First-principles data

Task: estimate the AM05 result for RuCoAl2 in R-3m, #166 (remark: doubtful: it includes the strain energy of another functional's geometry).
Answer: formation energy from the elements -0.63 eV/atom

Task: estimate the PBEsol result for a Cu3In2AlO6(100) slab in C2/m, #12 (15.2 Å film).
Answer: mean nearest-neighbor separation 1.882 Å, distance between the top and bottom atomic planes of the slab 13.56 Å and smallest interatomic separation 1.784 Å

Q: What does r²SCAN+rVV10+SOC give for Sn2GeSb6S3Te9 in Cm (remark: doubtful: it includes the strain energy of another functional's geometry)?
A: The formation energy from the elements is -0.17 eV/atom.

Task: estimate the PBE result for neutral interstitial H (H_i) in LaAu2 in Imma, #74 (24-atom cell).
Answer: density of states N(E) averaged over approximately EF ± 0.4 eV 0.691 states/eV per atom

Q: What does r2SCAN give for Hf4NbC3N2 in Imm2, #44?
A: The mean atomic volume is 11.9 Å3/atom.

Q: What does PBEsol give for the (010) surface of CoAs in Pnma (6.9 Å film)?
A: The surface energy γ is 1.58 J m-2.

Task: estimate the PBEsol result for the (110) surface of Sc2ZnPb in P4/mmm (7.4 Å film).
Answer: vacuum work function 4.01 eV

Task: estimate the PW91 result for a neutral missing O atom (Va_O) (2-fold site) in MgV2O6 in Amm2, #38 (36-atom cell).
Answer: total spin magnetic moment of the cell 1.993 μB and maximum site-projected spin moment 1.085 μB

Task: estimate the RPBE result for a neutral missing O atom (VO) (next to 2 W) in tetragonal WO3 in P4/nmm, #129 (32-atom cell, O-rich) (remark: doubtful: it includes the strain energy of another functional's geometry).
Answer: formation energy E_f 3.03 eV

Q: What does HSE06@PBE give for the (110) surface of Si in C2/m (6.5 Å film, hydrogen-capped)?
A: The VBM depth below vacuum is 5.60 eV.

Task: estimate the PBEsol result for La2ScInO6 in P2_1/c, #14 (remark: without LO-TO splitting).
Answer: ω_max(Γ) 628 cm^-1

Q: What does r2SCAN give for a neutral missing Ti atom (VTi) (site 3 of 3) in Ti5SnN6 in C2/m, #12 (24-atom cell)?
A: The density of states N(E) averaged over approximately EF ± 0.4 eV is 0.354 states/eV per atom.

Task: estimate the PBE+D3(BJ) result for BaSr2Sn3O9 in P-3m1, #164.
Answer: theoretical bandgap energy 0.48 eV

Q: What does r2SCAN give for a (001) film of Mo (about 8 Å thick)?
A: The theoretical bandgap energy is 0.00 eV.

Task: estimate the PBEsol result for a neutral N vacancy in HfN in I4/mmm (under -1% of biaxial strain in the (001) plane, 32-atom cell).
Answer: density of states N(E) averaged over approximately EF ± 0.4 eV 0.312 states/eV per atom

Task: estimate the PBE result for N at the O position (NO) (site 1 of 3) in Mg2Zn3O5 in C2/m, #12 (1 in 15).
Answer: total spin magnetic moment of the cell 1 μB and maximum site-projected spin moment 0.256 μB